Relaxed structures from a DFT study of the ligand transfer F* + TiCl4 → Cl* + TiFCl3, which hands Cl to a top Ga atom (originally bonded to 3 F and 2 O) on fluorinated β-Ga2O3(010), with 11.6 F per nm²

They can include metastable forms and reference structures, such as a clean host or a free molecule. Learned potentials proposed many of the starting structures, and made any amorphous part.

A slab (Cl4F32Ga48O56Ti), relaxed in r2SCAN+rVV10 with the first 48 atoms held:
141
Lattice="11.595 0 0 -2.9132 11.8541 0 0 0 27.5" pbc="T T F"
F 0.421 1.846 6.002
F 6.207 1.847 6.006
F 2.45 10.017 6.001
F 8.243 10.016 6
F 1.438 5.93 6.186
F 7.235 5.929 6.186
F 4.337 5.929 6.371
F 10.134 5.93 6.371
Ga 0.072 5.023 7.224
Ga 5.868 5.022 7.224
Ga 2.802 6.839 7.224
Ga 8.6 6.838 7.224
F 1.545 0.019 7.572
F 7.342 0.02 7.572
Ga 1.18 1.976 7.566
Ga 6.975 1.976 7.567
O 1.456 3.825 7.609
F 4.438 3.794 7.647
O 7.253 3.825 7.608
F 10.237 3.793 7.646
O 1.418 8.035 7.608
O 7.216 8.034 7.609
F -1.565 8.067 7.646
F 4.232 8.066 7.645
Ga 1.692 9.885 7.566
Ga 7.489 9.884 7.566
F 1.327 11.842 7.574
F 7.126 11.844 7.573
O 0.003 5.939 8.832
O 2.871 5.923 8.832
O 5.801 5.938 8.832
O 8.669 5.922 8.832
O 2.711 2.022 8.922
O 8.508 2.022 8.923
Ga 2.882 4.02 8.894
Ga 8.68 4.019 8.893
Ga -0.009 7.841 8.893
Ga 5.79 7.84 8.894
O 0.161 9.838 8.921
O 5.959 9.839 8.92
Ga 4.268 1.071 9.055
Ga 10.066 1.071 9.054
O 0.104 1.823 9.086
O 5.9 1.823 9.087
O 2.77 10.037 9.085
O 8.567 10.038 9.085
Ga -1.396 10.79 9.053
Ga 4.402 10.79 9.053
Ga 5.761 4.846 10.319
Ga -0.038 4.85 10.323
Ga 2.912 7.013 10.325
Ga 8.705 7.02 10.307
O 4.152 3.97 10.377
O 9.959 3.96 10.37
O -1.286 7.902 10.362
O 4.517 7.891 10.376
O 1.532 3.847 10.473
O 7.333 3.841 10.468
O 1.337 8.02 10.466
O 7.135 8.018 10.471
O 4.26 0.068 10.593
O 10.059 0.056 10.582
Ga 1.343 1.848 10.564
Ga 7.139 1.85 10.561
Ga 1.532 10.014 10.561
Ga 7.334 10.002 10.567
O -1.393 11.789 10.602
O 4.405 11.794 10.594
O 8.614 5.979 11.833
Ga 2.968 4.083 11.891
Ga 8.783 4.067 11.882
O 0.052 5.885 11.861
O 5.868 5.867 11.858
O 2.805 6 11.869
Ga -0.104 7.8 11.865
Ga 5.685 7.785 11.904
O 2.782 2.081 11.993
O 8.589 2.077 11.985
O 0.083 9.789 12
O 5.88 9.782 11.994
Ga 4.357 1.085 12.14
Ga 10.156 1.067 12.127
O 0.175 1.931 12.082
O 5.973 1.944 12.083
O 2.696 9.915 12.078
O 8.502 9.903 12.092
Ga 4.307 10.781 12.146
Ga -1.491 10.793 12.172
Ga 8.595 7.003 13.346
O -1.376 7.779 13.325
O 4.21 4.117 13.359
O 10.028 4.108 13.356
Ga 5.851 4.845 13.382
Ga 0.051 4.883 13.399
Ga 2.835 7.019 13.407
O 4.467 7.749 13.377
O 1.596 3.929 13.516
O 7.41 3.9 13.518
O 1.256 7.946 13.508
O 7.046 7.937 13.504
Ga 1.428 1.899 13.571
Ga 7.247 1.897 13.563
Ga 7.221 9.938 13.565
Ga 1.431 9.965 13.57
O 7.201 11.845 13.619
O 4.315 0.016 13.651
O -1.455 11.836 13.701
O 4.357 11.848 13.659
F 5.679 2.143 14.78
F -0.126 2.202 14.776
O 2.835 2.155 14.844
F 8.603 5.893 14.8
Ga -0.283 7.92 14.802
F 2.978 9.761 14.756
O 8.663 2.109 14.856
Ga 8.939 3.948 14.865
Ga 3.126 3.991 14.872
F 2.711 5.912 14.871
F 5.837 5.909 14.878
F 0.028 6.007 14.901
Ga 5.537 7.868 14.945
O 0.028 9.724 14.895
O 5.838 9.71 14.887
F 8.734 9.705 14.86
Ga 10.073 0.933 15.218
Ga 4.201 0.97 15.24
Ga 4.49 10.912 15.264
Ga -1.389 10.932 15.359
F 11.549 0.102 16.075
F 4.345 7.799 16.242
F 2.869 0.086 16.277
F -1.39 7.72 16.292
F 5.898 11.839 16.275
F 3.906 4.108 16.433
F 9.662 4.157 16.444
Cl 5.831 0.012 16.689
Cl 7.291 7.366 16.917
F -1.527 10.061 17.1
Ti 8.975 8.639 17.666
Cl 7.673 10.077 18.676
Cl -1.719 7.603 19.326

A slab (Cl4F32Ga48O56Ti), relaxed in r2SCAN+rVV10 with the first 48 atoms held:
141
Lattice="11.595 0 0 -2.9132 11.8541 0 0 0 27.5" pbc="T T F"
F 0.421 1.846 6.002
F 6.207 1.847 6.006
F 2.45 10.017 6.001
F 8.243 10.016 6
F 1.438 5.93 6.186
F 7.235 5.929 6.186
F 4.337 5.929 6.371
F 10.134 5.93 6.371
Ga 0.072 5.023 7.224
Ga 5.868 5.022 7.224
Ga 2.802 6.839 7.224
Ga 8.6 6.838 7.224
F 1.545 0.019 7.572
F 7.342 0.02 7.572
Ga 1.18 1.976 7.566
Ga 6.975 1.976 7.567
O 1.456 3.825 7.609
F 4.438 3.794 7.647
O 7.253 3.825 7.608
F 10.237 3.793 7.646
O 1.418 8.035 7.608
O 7.216 8.034 7.609
F -1.565 8.067 7.646
F 4.232 8.066 7.645
Ga 1.692 9.885 7.566
Ga 7.489 9.884 7.566
F 1.327 11.842 7.574
F 7.126 11.844 7.573
O 0.003 5.939 8.832
O 2.871 5.923 8.832
O 5.801 5.938 8.832
O 8.669 5.922 8.832
O 2.711 2.022 8.922
O 8.508 2.022 8.923
Ga 2.882 4.02 8.894
Ga 8.68 4.019 8.893
Ga -0.009 7.841 8.893
Ga 5.79 7.84 8.894
O 0.161 9.838 8.921
O 5.959 9.839 8.92
Ga 4.268 1.071 9.055
Ga 10.066 1.071 9.054
O 0.104 1.823 9.086
O 5.9 1.823 9.087
O 2.77 10.037 9.085
O 8.567 10.038 9.085
Ga -1.396 10.79 9.053
Ga 4.402 10.79 9.053
Ga -0.036 4.847 10.319
Ga 5.76 4.85 10.328
Ga 2.909 7.018 10.315
Ga 8.71 7.009 10.322
O 4.154 3.971 10.383
O 9.953 3.967 10.374
O -1.286 7.898 10.371
O 4.519 7.889 10.375
O 7.332 3.843 10.472
O 1.539 3.85 10.471
O 1.336 8.019 10.467
O 7.135 8.008 10.469
O 4.264 0.068 10.596
O 10.062 0.059 10.585
Ga 1.342 1.863 10.56
Ga 7.136 1.851 10.564
Ga 1.531 10.01 10.561
Ga 7.331 10.003 10.561
O -1.389 11.806 10.582
O 4.407 11.793 10.594
Ga 2.984 4.086 11.907
Ga 8.772 4.069 11.889
O 0.053 5.882 11.852
O 5.851 5.85 11.883
O 2.804 6.002 11.857
O 8.603 5.982 11.859
Ga -0.114 7.795 11.888
Ga 5.703 7.772 11.888
O 2.79 2.086 11.994
O 8.586 2.077 11.987
O 0.084 9.786 11.982
O 5.891 9.777 11.988
Ga 4.361 1.082 12.147
Ga 10.16 1.077 12.128
O 5.972 1.949 12.09
O 0.168 1.961 12.075
O 2.7 9.912 12.077
O 8.511 9.899 12.071
Ga -1.485 10.789 12.125
Ga 4.314 10.772 12.141
O 4.161 4.133 13.425
O 10.005 4.111 13.367
Ga 5.817 4.823 13.419
Ga 0.031 4.877 13.384
Ga 2.824 7.042 13.365
Ga 8.616 6.983 13.396
O -1.353 7.751 13.363
O 4.462 7.774 13.351
O 1.585 3.926 13.5
O 7.395 3.897 13.547
O 7.068 7.946 13.512
O 1.256 7.964 13.519
O 1.467 0.019 13.618
Ga 1.448 1.921 13.551
Ga 7.253 1.894 13.57
Ga 7.241 9.937 13.552
Ga 1.432 9.958 13.566
O 7.224 11.842 13.618
O 4.325 0.007 13.655
O 4.368 11.84 13.653
F 5.701 2.089 14.797
O 8.68 2.096 14.847
F -0.094 2.155 14.803
F 3.009 9.723 14.762
F 8.787 9.707 14.804
O 2.87 2.149 14.857
Ga 8.93 3.948 14.888
Ga 2.988 4.016 14.94
F 8.601 5.914 14.883
F 0.102 5.964 14.858
F 2.868 5.999 14.869
F 5.946 5.961 14.862
Ga -0.274 7.915 14.879
Ga 5.535 7.876 14.874
O 5.852 9.711 14.881
O 0.006 9.761 14.851
Ga 10.093 0.922 15.221
Ga -1.4 10.944 15.222
Ga 4.195 0.933 15.257
Ga 4.505 10.914 15.257
F 0.012 0.006 16.074
F 4.453 4.159 16.186
F 2.78 0.032 16.28
F 5.927 11.831 16.28
F 4.729 7.692 16.422
F -1.019 7.771 16.45
F 9.693 4.083 16.451
Cl 2.903 11.809 16.69
Cl 1.792 4.278 16.913
Ti 3.966 4.349 18.087
F 5.552 5.045 18.27
Cl 4.14 2.26 18.692
Cl 2.957 5.401 19.714
